Calculated properties

1. PtRhTa (P63/mmc): PET-OMat-S (machine-learned potential) elastic stiffness constant C44 43.20 GPa, VRH Poisson's ratio 0.382, speed of sound (longitudinal, polycrystalline) 4.438 km/s, isotropic aggregate VS 1.938 km/s, Debye temperature ΘD from the average sound velocity 258.4 K
2. Be7HgS5Se3 (P3m1): PET-OMat-S+D3(BJ) (machine-learned potential) elastic stiffness constant C44 41.88 GPa, VRH Poisson's ratio 0.252, speed of sound (longitudinal, polycrystalline) 5.947 km/s, isotropic aggregate VS 3.423 km/s, Debye temperature ΘD from the average sound velocity 447.3 K
3. MoTa2W3 (P4/mmm): PET-MAD-S 1.6 (machine-learned potential) elastic stiffness constant C44 81.31 GPa, VRH Poisson's ratio 0.323, speed of sound (longitudinal, polycrystalline) 4.210 km/s, isotropic aggregate VS 2.152 km/s, Debye temperature ΘD from the average sound velocity 282.1 K
4. CuSnTe2 (R-3m): MACE-MPA-0 (machine-learned potential) elastic stiffness constant C44 13.64 GPa, VRH Poisson's ratio 0.423, speed of sound (longitudinal, polycrystalline) 2.872 km/s, isotropic aggregate VS 1.047 km/s, Debye temperature ΘD from the average sound velocity 119.6 K
5. SrBaF2 (R-3m): PBEsol elastic stiffness constant C44 16.68 GPa, VRH Poisson's ratio 0.312, speed of sound (longitudinal, polycrystalline) 3.855 km/s, isotropic aggregate VS 2.015 km/s, Debye temperature ΘD from the average sound velocity 221.8 K
6. NaKRbAs (P63mc): BLYP elastic stiffness constant C44 7.98 GPa, VRH Poisson's ratio 0.247, speed of sound (longitudinal, polycrystalline) 2.774 km/s, isotropic aggregate VS 1.608 km/s, Debye temperature ΘD from the average sound velocity 158.4 K
7. TaRb2SCl5 (I4mm): PET-MAD-S 1.6+D3(BJ) (machine-learned potential) elastic stiffness constant C44 10.65 GPa, VRH Poisson's ratio 0.293, speed of sound (longitudinal, polycrystalline) 2.808 km/s, isotropic aggregate VS 1.519 km/s, Debye temperature ΘD from the average sound velocity 167.3 K
8. Ti5Ag3 (P-4m2): PET-OMat-S (machine-learned potential) elastic stiffness constant C44 39.86 GPa, VRH Poisson's ratio 0.294, speed of sound (longitudinal, polycrystalline) 5.185 km/s, isotropic aggregate VS 2.799 km/s, Debye temperature ΘD from the average sound velocity 361.2 K